Calculated properties

4H-SiC (space group P63mc), Ga on Si's site next to O on C's site, in its lowest form at each charge / DFT-HSE06 (remark: its two charges lie on unlike sites or axes; not checked against measurements) / defect level E(+1/0) − Ev, hydrostatic strain with ΔV/V₀ = -1.5% 2.755 eV / defect level E(+1/0) − Ev, hydrostatic strain with ΔV/V₀ = +1.5% 2.641 eV / (+1/0) charge transition level above the VBM at +2% biaxial strain in the (001) plane 2.381 eV / ε(+1/0) − E_VBM for the lowest-energy orientation under [100] uniaxial stress at -1% strain 2.633 eV / ε(+1/0) − E_VBM for the lowest-energy orientation under [100] uniaxial stress at +1% strain 2.575 eV
theta-aluminum oxide (space group C2/m), F_O–Mg_Al complex, most favourable atomic arrangement for each defect charge / DFT-HSE06 (remark: its two charges lie on unlike sites or axes; not checked against measurements) / defect level E(0/-2) − Ev, hydrostatic strain with ΔV/V₀ = -1.5% 6.473 eV / defect level E(0/-2) − Ev, hydrostatic strain with ΔV/V₀ = +1.5% 6.388 eV / (0/-2) charge transition level above the VBM at -2% biaxial strain in the (001) plane 6.438 eV / CTL (0/-2) referenced to the valence band edge at -1% strain, uniaxial loading along [100] 6.430 eV / CTL (0/-2) referenced to the valence band edge at +1% strain, uniaxial loading along [100] 6.432 eV
Si2N2O (space group Cmc21), vanadium (V, which isn't a vacancy) on Si's site, in its lowest form at each charge / DFT-HSE06 (remark: the supercell may bias an open shell's anisotropy; not checked against measurements) / defect level E(+1/0) − Ev, hydrostatic strain with ΔV/V₀ = -1.5% 1.668 eV / defect level E(+1/0) − Ev, hydrostatic strain with ΔV/V₀ = +1.5% 1.560 eV / (+1/0) charge transition level above the VBM at -2% biaxial strain in the (001) plane 1.779 eV / (+1/0) charge transition level above the VBM at +2% biaxial strain in the (001) plane 1.478 eV / CTL (+1/0) referenced to the valence band edge at -1% strain, uniaxial loading along [100] 1.665 eV / CTL (+1/0) referenced to the valence band edge at +1% strain, uniaxial loading along [100] 1.557 eV
monoclinic HfO2 (space group P21/c), S on O's site next to interstitial H, in its lowest form at each charge / DFT-HSE06 (remark: not checked against measurements) / defect level E(+1/-1) − Ev, hydrostatic strain with ΔV/V₀ = -1.5% 4.083 eV / defect level E(+1/-1) − Ev, hydrostatic strain with ΔV/V₀ = +1.5% 4.062 eV / (+1/-1) charge transition level above the VBM at -2% biaxial strain in the (001) plane 4.093 eV / (+1/-1) charge transition level above the VBM at +2% biaxial strain in the (001) plane 4.048 eV / CTL (+1/-1) referenced to the valence band edge at -1% strain, uniaxial loading along [100] 4.106 eV / CTL (+1/-1) referenced to the valence band edge at +1% strain, uniaxial loading along [100] 4.014 eV
β-gallium(III) oxide, Be_Ga–H_i complex, most favourable atomic arrangement for each defect charge / DFT-HSE06 (remark: the supercell may bias an open shell's anisotropy; not checked against measurements) / defect level E(+1/0) − Ev, hydrostatic strain with ΔV/V₀ = -1.5% 0.543 eV / defect level E(+1/0) − Ev, hydrostatic strain with ΔV/V₀ = +1.5% 0.614 eV / (+1/0) charge transition level above the VBM at -2% biaxial strain in the (001) plane 0.380 eV / (+1/0) charge transition level above the VBM at +2% biaxial strain in the (001) plane 0.688 eV / CTL (+1/0) referenced to the valence band edge at -1% strain, uniaxial loading along [100] 0.536 eV / CTL (+1/0) referenced to the valence band edge at +1% strain, uniaxial loading along [100] 0.622 eV
HfZrO4 (HZO) (space group Pc), N_O–Ta_Hf complex, atomically ordered alloy, global-minimum geometry for each charge state q / DFT-HSE06 (remark: the supercell may bias an open shell's anisotropy; not checked against measurements) / defect level E(0/-1) − Ev, hydrostatic strain with ΔV/V₀ = -1.5% 5.078 eV / defect level E(0/-1) − Ev, hydrostatic strain with ΔV/V₀ = +1.5% 4.962 eV / (0/-1) charge transition level above the VBM at -2% biaxial strain in the (001) plane 5.087 eV / (0/-1) charge transition level above the VBM at +2% biaxial strain in the (001) plane 4.923 eV / CTL (0/-1) referenced to the valence band edge at -1% strain, uniaxial loading along [100] 4.993 eV / CTL (0/-1) referenced to the valence band edge at +1% strain, uniaxial loading along [100] 5.041 eV
ZrSiO4 (zirconium silicate) (space group I4_1/amd), Al_Si–V_O complex, most favourable atomic arrangement for each defect charge / DFT-HSE06 (remark: the supercell may bias an open shell's anisotropy; not checked against measurements) / defect level E(+1/0) − Ev, hydrostatic strain with ΔV/V₀ = -1.5% 3.907 eV / defect level E(+1/0) − Ev, hydrostatic strain with ΔV/V₀ = +1.5% 3.979 eV / (+1/0) charge transition level above the VBM at -2% biaxial strain in the (001) plane 3.846 eV / (+1/0) charge transition level above the VBM at +2% biaxial strain in the (001) plane 4.022 eV / ε(+1/0) − E_VBM for the lowest-energy orientation under [100] uniaxial stress at -1% strain 3.988 eV / ε(+1/0) − E_VBM for the lowest-energy orientation under [100] uniaxial stress at +1% strain 4.032 eV